Measurements on bulk O5Ta2 (phase not stated) find a band gap of 3.9 eV. DFT-LDA gives a (010) slab of orthorhombic O<sub>5</sub>Ta<sub>2</sub> [Pmmn] (19.5-Å-thick slab) a computed band gap of 0.8 eV. r2SCAN meta-GGA gives a (010) slab of orthorhombic GeSiTi [Fdd2] (10.8-Å-thick slab) a computed band gap of 0.0 eV. As measured, bulk Si3N4 (amorphous) has a band gap of 5.0 eV (stoichiometric). DFT-LDA gives the (0001) surface of beta-Si3N4 [P63/m] (5.9 Å film) a computed band gap of 2.4 eV. GGA-PBEsol predicts that a (001) slab of monoclinic AuNi [C2/m] (12.9-Å-thick slab) has a computed band gap of 0.0 eV.